DFT results

La3Cu2Ga (#65) | r2SCAN | spectral extent of optical hyperbolicity 0.00 eV | average imaginary part of the interband relative permittivity (800–2500 nm) 37
Au4In2SnBi (#69) | r2SCAN | 6p-projected electron count per Bi site in the occupied bands 3.2 | mean energy of the filled bismuth 6p states measured from the Fermi level -3.33 eV
VCrMnAl (#216) | r2SCAN | μ_V -1.59 Bohr magnetons | μ_Cr 2.22 Bohr magnetons | μ_Mn 2.53 Bohr magnetons | μ_Al -0.04 Bohr magnetons
SbS24Cl3 (#160) | r²SCAN+rVV10 | Bader partial charge averaged over Sb sites 1.64 e | Bader partial charge averaged over S sites 0.00 e | Bader partial charge averaged over Cl sites -0.56 e
NiRhGe2 (Pmn21) | r2SCAN | 3d-projected electron count per Ni site in the occupied bands 8.9 | mean energy of the filled nickel 3d states measured from the Fermi level -2.24 eV | 4d-projected electron count per Rh site in the occupied bands 8.4 | mean energy of the filled rhodium 4d states measured from the Fermi level -3.19 eV | 4s-projected electron count per Ge site in the occupied bands 1.4 | mean energy of the filled germanium 4s states measured from the Fermi level -9.12 eV
C3H7NS (P212121) | r²SCAN+rVV10 | magnitude of e²qQ/h at the S site 30.7 MHz | frequency of the uppermost S NQR line 17.4 MHz
ZnIn2Te4 (I-4) | r²SCAN+rVV10 | electron effective mass in the ab plane 0.14 m_0 | c-axis electron effective mass 0.20 m_0
Ba7Fe7F34 (#12) | r²SCAN+U | hull distance 0.0 meV atom⁻¹ | ρ_calc 4.54 g/cc